harmonic transition-state theory on optB88-vdW//rev-vdW-DF2 run on Ni(CO)4_ads → Ni(CO)3_ads + CO_ads on the Ni/Si-terminated (111) face of NiSi (areal density of preadsorbed Si = 5.2 nm⁻²), in-plane cell area 1.16 nm² (remark: the same calculation in rev-vdW-DF2 missed its lab check on clean surfaces' barriers; the barrier may be far too high, as the top wasn't joined to the reactant; no saddle, as the path falls straight to the products) finished: log10 of the backward rate constant in s⁻¹ (300 °C, per site at unit coverages) = 2.3, log10 of the reaction probability per collision from the gas (300 °C) = -2.6
harmonic transition-state theory on optB88-vdW//rev-vdW-DF2 run on SiH3Cl(a) → SiH2Cl(a) + H(a) on Si-terminated t-MoSi2(112) predosed to a coverage of 14.5 F atoms/nm², in-plane cell area 1.24 nm² (remark: the same calculation in rev-vdW-DF2 missed its lab check on clean surfaces' barriers; the surface itself rearranges; the layer rearranges into a higher form than its reference, and a lower one may exist; the layer has a lower arrangement that the search missed; may include a further rebuilding of the surface) finished: log10 of the backward rate constant in s⁻¹ (300 °C, per site at unit coverages) = 1.2
harmonic transition-state theory on rev-vdW-DF2 run on Langmuir–Hinshelwood step Al(CH3)3* + MoO2I2* → Al(CH3)3I* + MoO2I* on Mo(110) (remark: this method missed its lab check on barriers; an adsorbate has partly split; a pose with a barely broken bond is lower; a bond is so stretched that an adsorbate may be little more than its pieces; close to its periodic image, so may depend on the cell's size; only an estimate, as no saddle converged) finished: log10 of the backward rate constant in s⁻¹ (300 °C, per site at unit coverages) = 8.3
harmonic transition-state theory on r²SCAN+rVV10//rev-vdW-DF2 run on H-transfer step from adsorbed SiH2F to the Ru(0001) surface, SiH2F* → SiHF* + H* (remark: the same calculation in rev-vdW-DF2 missed its lab check on barriers; a bond is so stretched that an adsorbate may be little more than its pieces) finished: log10 of the backward rate constant in s⁻¹ (300 °C, per site at unit coverages) = 11.6
harmonic transition-state theory on optB88-vdW//rev-vdW-DF2 run on the reaction AlH(CH3)2Cl* → Al(CH3)2Cl* + H* on Al-terminated γ-TiAl(110) (remark: the same calculation in rev-vdW-DF2 missed its lab check on barriers; the saddle has no imaginary mode on a rigid slab) finished: log10 of the backward rate constant in s⁻¹ (300 °C, per site at unit coverages) = 7.6
harmonic transition-state theory on rev-vdW-DF2 run on the reaction 2 NH2* → NH3* + NH* on N/Ti-terminated TiN(100) (remark: this method missed its lab check on barriers; a lower minimum than the products' lies just after the saddle) finished: log10 of the backward rate constant in s⁻¹ (300 °C, per site at unit coverages) = 13.1
harmonic transition-state theory on optB88-vdW//rev-vdW-DF2 run on reaction of adsorbed NiCl2 with adsorbed Al to form adsorbed AlCl and adsorbed NiCl on Al/Ni-terminated NiAl(110) (remark: the same calculation in rev-vdW-DF2 missed its lab check on barriers; a lower minimum than the products' lies just after the saddle) finished: log10 of the backward rate constant in s⁻¹ (300 °C, per site at unit coverages) = 3.3
harmonic transition-state theory on r²SCAN+rVV10//rev-vdW-DF2 run on step in which adsorbed Al(C2H5)2 and adsorbed RuF5 react to give adsorbed Al(C2H5)2F and adsorbed RuF4 on Al-terminated RuAl(100) (remark: the same calculation in rev-vdW-DF2 missed its lab check on barriers) finished: log10 of the backward rate constant in s⁻¹ (300 °C, per site at unit coverages) = -13.6
harmonic transition-state theory on rev-vdW-DF2 run on reaction HCl* + O* → OH* + Cl* on Mo/N-terminated β-Mo2N(001) (remark: this method missed its lab check on barriers; no saddle, as the path falls straight to the products) finished: log10 of the backward rate constant in s⁻¹ (300 °C, per site at unit coverages) = 0.9
harmonic transition-state theory on rev-vdW-DF2 run on SiH3SiH2SiH2* → SiH3SiH2* + SiH2* on the Si-terminated TiSi(210) surface (b < c < a) (remark: this method missed its lab check on barriers) finished: log10 of the backward rate constant in s⁻¹ (300 °C, per site at unit coverages) = 5.5
harmonic transition-state theory on rev-vdW-DF2 run on reaction Ti(CH3)2(Cp)* → Ti(CH3)2* + (Cp)* on Si-terminated C54-TiSi2(111) (remark: this method missed its lab check on barriers; the surface itself rearranges; the path may rise further; only an estimate, as no saddle converged) finished: log10 of the backward rate constant in s⁻¹ (300 °C, per site at unit coverages) = 6.3
harmonic transition-state theory on RPBE//rev-vdW-DF2 run on step in which adsorbed Al(CH3)2 and adsorbed TiBr4 react to give adsorbed Al(CH3)2Br and adsorbed TiBr3 on Al-terminated Al3Ti(110) (remark: an adsorbate has partly split; the program warned about an electronic state; further bonds break past the saddle) finished: log10 of the backward rate constant in s⁻¹ (300 °C, per site at unit coverages) = 9.3
harmonic transition-state theory on r²SCAN+rVV10//rev-vdW-DF2 run on CNH(a) → NH(a) + C(a) on Rh(111) precovered with 4.0 × 10¹⁴ C atoms/cm², in-plane cell area 1.01 nm² (remark: the same calculation in rev-vdW-DF2 missed its lab check on clean surfaces' barriers; the layer rearranges into a higher form than its reference, and a lower one may exist; the barrier may be too high, as the path starts above the reactants' lowest state; the slab's lower magnetic state isn't used) finished: log10 of the backward rate constant in s⁻¹ (300 °C, per site at unit coverages) = -1.2
harmonic transition-state theory on rev-vdW-DF2 run on SiCl3I* → SiCl3* + I* on Si-terminated HfSi(210) (b < c < a) (remark: this method missed its lab check on barriers; the barrier may be too low, as DFT didn't follow the whole path; it probably has a faster way to split) finished: log10 of the backward rate constant in s⁻¹ (300 °C, per site at unit coverages) = 2.6, log10 of the reaction probability per collision from the gas (300 °C) = 0.0
harmonic transition-state theory on rev-vdW-DF2 run on AlH(CH3)2Cl* + RhCl2* -> AlH(CH3)Cl* + Rh(CH3)Cl2* on Al/Rh-terminated RhAl (110) (remark: this method missed its lab check on barriers; the barrier may be far too high, as the path may not begin at the reactant's lowest pose) finished: log10 of the backward rate constant in s⁻¹ (300 °C, per site at unit coverages) = 3.1
harmonic transition-state theory on r²SCAN+rVV10//rev-vdW-DF2 run on elementary step Al(CH3CH(CH2)CH3)2* + TaI5* → Al(CH3CH(CH2)CH3)2I* + TaI4* over Al3Ta(110) with Al termination (remark: the same calculation in rev-vdW-DF2 missed its lab check on barriers; close to its periodic image, so may depend on the cell's size) finished: log10 of the backward rate constant in s⁻¹ (300 °C, per site at unit coverages) = 1.7
harmonic transition-state theory on RPBE//rev-vdW-DF2 run on step in which adsorbed MoF5 and adsorbed SiI3 react to give adsorbed MoF4 and adsorbed SiFI3 on Si-terminated Mo3Si(110) (remark: a bond is so stretched that an adsorbate may be little more than its pieces) finished: log10 of the backward rate constant in s⁻¹ (300 °C, per site at unit coverages) = -6.2
harmonic transition-state theory on RPBE//rev-vdW-DF2 run on reaction Ir(cod)(Cp)* → Ir(Cp)* + cod* on Ir(111), cod: 1,5-cyclooctadiene (remark: DFT didn't follow the whole path) finished: log10 of the backward rate constant in s⁻¹ (300 °C, per site at unit coverages) = -16.2, log10 of the reaction probability per collision from the gas (300 °C) = -27.1
harmonic transition-state theory on optB88-vdW//rev-vdW-DF2 run on the reaction SiI3N(CH3)2* → SiI2N(CH3)2* + I* on Si-terminated TaSi2(10-12) (remark: the same calculation in rev-vdW-DF2 missed its lab check on barriers; the surface itself rearranges) finished: log10 of the backward rate constant in s⁻¹ (300 °C, per site at unit coverages) = -3.4
harmonic transition-state theory on RPBE//rev-vdW-DF2 run on the reaction Co(acac)* + H* → Co* + Hacac* on Al/Co-terminated CoAl(110), Hacac: acetylacetone (enol), acac: acetylacetonate (remark: may include the slab's own magnetism; the program warned about an electronic state; only an estimate, as no saddle converged) finished: log10 of the backward rate constant in s⁻¹ (300 °C, per site at unit coverages) = 10.7
harmonic transition-state theory on r²SCAN+rVV10//rev-vdW-DF2 run on reaction Al(CH3CH(CH2)CH3)2(hfac)* → Al(CH3CH(CH2)CH3)2* + hfac* on Al-terminated θ-CuAl2(001), hfac: hexafluoroacetylacetonate (remark: the same calculation in rev-vdW-DF2 missed its lab check on barriers; the surface itself rearranges; DFT didn't follow the whole path) finished: log10 of the backward rate constant in s⁻¹ (300 °C, per site at unit coverages) = 7.4
harmonic transition-state theory on RPBE//rev-vdW-DF2 run on the reaction AlH2* → AlH* + H* on Pt(111) finished: log10 of the backward rate constant in s⁻¹ (300 °C, per site at unit coverages) = 7.4
harmonic transition-state theory on RPBE//rev-vdW-DF2 run on dissociation of adsorbed AlH(N(CH3)2) into adsorbed AlH and adsorbed N(CH3)2 on Al/Ir-terminated IrAl(110) (remark: the barrier may be far too high, as the path may not begin at the reactant's lowest pose) finished: log10 of the backward rate constant in s⁻¹ (300 °C, per site at unit coverages) = 10.0
harmonic transition-state theory on RPBE//rev-vdW-DF2 run on cleavage of iodine from surface-bound SiH3I, with SiH3 and I both staying adsorbed, on tetragonal WSi2(112) terminated by silicon finished: log10 of the backward rate constant in s⁻¹ (300 °C, per site at unit coverages) = -2.1, log10 of the reaction probability per collision from the gas (300 °C) = -6.9
harmonic transition-state theory on optB88-vdW//rev-vdW-DF2 run on reaction NbCp(CO)* → Nb(Cp)* + CO* on Si-terminated NbSi2(10-12) (remark: the same calculation in rev-vdW-DF2 missed its lab check on barriers; no saddle, as the path falls straight to the products) finished: log10 of the backward rate constant in s⁻¹ (300 °C, per site at unit coverages) = 8.1
harmonic transition-state theory on RPBE//rev-vdW-DF2 run on H-transfer step from adsorbed CH3C(CH2)CH3 to the Cu(111) surface, CH3C(CH2)CH3* → CH3C(CH)CH3* + H* finished: log10 of the backward rate constant in s⁻¹ (300 °C, per site at unit coverages) = 5.7, log10 of the reaction probability per collision from the gas (300 °C) = -20.0
harmonic transition-state theory on RPBE//rev-vdW-DF2 run on reaction W((CH3)3CN)* + O* → W(CH3C(CH2)(CH3)N)* + OH* on W(110) (remark: the barrier may be far too high, as the path may not begin at the reactant's lowest pose) finished: log10 of the backward rate constant in s⁻¹ (300 °C, per site at unit coverages) = 3.5